{"formula": "Al2AuIr2NiTi2", "sg": "No. 115", "xc": "r2SCAN meta-GGA", "magnetic moment [μB/atom]": 0.12}
{"formula": "Au2Bi2Sr3", "sg": "No. 12", "xc": "r²SCAN+rVV10", "reflectance (450 nm) [%]": 50, "reflectance (550 nm) [%]": 37, "reflectance (633 nm) [%]": 34, "reflectance (650 nm) [%]": 34}
{"formula": "CHf4NP2", "sg": "No. 164", "xc": "r2SCAN meta-GGA", "permittivity at 633 nm (ε1)": 2.9, "permittivity at 633 nm (ε2)": 18}
{"formula": "CuMg2Pt", "sg": "No. 225", "xc": "r2SCAN meta-GGA", "permittivity at 633 nm (ε1)": -12, "permittivity at 633 nm (ε2)": 8.3}
{"formula": "Cl3Rb", "sg": "No. 62", "xc": "r²SCAN+rVV10", "energy above hull [meV/atom]": 0.0, "cohesive energy [eV/atom]": 2.49, "density [g/cm³]": 2.75}
{"formula": "YTaRh2Sb2", "sg": "Pmn21", "xc": "r2SCAN meta-GGA", "electron mass (along c) [m_e]": 0.66, "electron mass (along a) [m_e]": 1.2, "electron mass (along b) [m_e]": 1.5}
{"formula": "CrGaSe8V3", "sg": "No. 160", "xc": "HSE06 hybrid DFT", "computed band gap [eV]": 0.58}
{"formula": "HfMnO6Ti", "sg": "No. 102", "xc": "r²SCAN+U", "bulk over shear modulus": 1.99, "longitudinal sound speed [km/s]": 7.70, "transverse sound speed [km/s]": 4.22, "mean sound speed [km/s]": 4.71, "Debye temperature [K]": 635, "minimum lattice thermal conductivity [W/(m K)]": 1.8}
{"formula": "Ag3Ga3Zn", "sg": "No. 176", "xc": "r2SCAN meta-GGA", "volume [Å³/atom]": 16.7}
{"formula": "Br6InLiPb2", "sg": "No. 146", "xc": "r²SCAN shifted to the HSE06 gap+SOC", "refractive index at long wavelengths": 2.22, "electronic permittivity": 4.95, "refractive index at 589 nm": 2.43, "birefringence at long wavelengths": 0.009, "birefringence at 589 nm": 0.007, "onset of direct absorption at 1 per μm [eV]": 2.35}
{"formula": "C2Sb3Sc6", "sg": "No. 139", "xc": "r2SCAN meta-GGA", "resistivity times mean free path along worst axis [×10⁻¹⁶ Ω m²]": 215}
{"formula": "Cu6TaVSe8", "sg": "P-4m2", "xc": "r2SCAN meta-GGA", "band centre from the valence band top (filled shells, Se 4p) [eV]": -3.40}
{"formula": "TmZn2", "sg": "Imma", "xc": "r2SCAN meta-GGA", "permittivity at 633 nm (ε1)": -8.0, "permittivity at 633 nm (ε2)": 12}
{"formula": "CaGeF6", "sg": "R-3", "xc": "r2SCAN meta-GGA", "mean Bader charge (Ca) [e]": 1.73, "mean Bader charge (Ge) [e]": 2.83, "mean Bader charge (F) [e]": -0.76}
{"formula": "BiF7Sn", "sg": "No. 14", "xc": "r2SCAN meta-GGA", "mean Bader charge (Bi) [e]": 2.37, "mean Bader charge (Sn) [e]": 2.87, "mean Bader charge (F) [e]": -0.75}
{"formula": "Ge2SrZn2", "sg": "No. 139", "xc": "r2SCAN meta-GGA", "elastic constant (C11) [GPa]": 74.0, "elastic constant (C12) [GPa]": 52.6, "elastic constant (C13) [GPa]": 50.9, "elastic constant (C33) [GPa]": 97.0, "elastic constant (C44) [GPa]": 31.8, "elastic constant (C66) [GPa]": 28.7}
{"formula": "Ag2Au3La4", "sg": "No. 12", "xc": "r2SCAN meta-GGA", "field gradient Vzz (Ag) [×10²¹ V/m²]": 5.96, "field gradient's asymmetry (Ag)": 0.54}
{"formula": "Pd5SrY4", "sg": "No. 123", "xc": "r2SCAN meta-GGA", "interband ε2 (3 eV)": 5.4, "interband ε2 (5 eV)": 8.8}
{"formula": "Cs3Tl2Cl9", "sg": "R-3c", "xc": "r²SCAN+rVV10", "shear modulus [GPa]": 9.5, "Young's modulus [GPa]": 24.2, "Poisson ratio": 0.28, "density [g/cm³]": 4.40, "hydrostatic bulk modulus [GPa]": 18.2, "universal anisotropy index": 0.24}
{"formula": "CsTl2Br8", "sg": "C2/m", "xc": "r²SCAN+rVV10", "volume [Å³/atom]": 37.1}
{"formula": "Sr3Sn4Bi", "sg": "I4/mcm", "xc": "r2SCAN meta-GGA", "colour CIELAB (L*)": 78, "colour CIELAB (a*)": 2, "colour CIELAB (b*)": 3, "colour CIELAB (C*)": 4}
{"formula": "ScRh3In2", "sg": "Cmmm", "xc": "r2SCAN meta-GGA", "nearest neighbours (Rh–In) [Å]": 2.76, "nearest neighbours (Sc–Rh) [Å]": 2.77}
{"formula": "Li2MnS4Zr", "sg": "No. 10", "xc": "r2SCAN meta-GGA", "formation energy [eV/atom]": -1.55}
{"formula": "TaMnFe4", "sg": "F-43m", "xc": "r2SCAN meta-GGA", "interband ε2 (3 eV)": 15, "interband ε2 (5 eV)": 11}
{"formula": "scacchite (MnCl2)", "sg": "R-3m", "xc": "r²SCAN+U+rVV10", "bulk modulus [GPa]": 24, "measured": "bulk modulus = 17.8 GPa"}
{"formula": "BaGa3Ru2", "sg": "No. 63", "xc": "r2SCAN meta-GGA", "formation energy [eV/atom]": -0.40}
{"formula": "AgCaLa", "sg": "No. 189", "xc": "r2SCAN meta-GGA", "electrons per atom (filled shells, La 5d)": 2.5, "band centre from the Fermi level (filled shells, La 5d) [eV]": -1.07, "electrons per atom (filled shells, La 4f)": 0.1, "band centre from the Fermi level (filled shells, La 4f) [eV]": -0.94, "electrons per atom (filled shells, Ag 4d)": 9.8, "band centre from the Fermi level (filled shells, Ag 4d) [eV]": -5.02}
{"formula": "Ag3SeO3F3", "sg": "R3", "xc": "r2SCAN meta-GGA", "formation energy [eV/atom]": -0.86}
{"formula": "O16Sr2Zr7", "sg": "No. 148", "xc": "r²SCAN shifted to the HSE06 gap", "onset of direct absorption at 1 per μm [eV]": 5.96, "computed onset above band gap [eV]": 0.29, "onset of direct absorption at 10 per μm [eV]": 6.12, "direct absorption at 589 nm [per μm]": 0.00, "efficiency of an ideal solar cell 0.5 μm thick by direct absorption [%]": 0.0}
{"formula": "Bi2O5Te", "sg": "No. 14", "xc": "r2SCAN meta-GGA", "gap slope with pressure [meV/GPa]": -164, "computed gap slope with log volume [eV]": 5.11, "computed least direct gap slope with log volume [eV]": 4.57, "hydrostatic bulk modulus [GPa]": 31.2}
{"formula": "CrP2RbS3Se4", "sg": "No. 5", "xc": "r²SCAN+rVV10", "Curie Weiss temperature [K]": -22}
{"formula": "CoIrSr2", "sg": "No. 160", "xc": "r²SCAN+rVV10", "formation energy [eV/atom]": -0.12}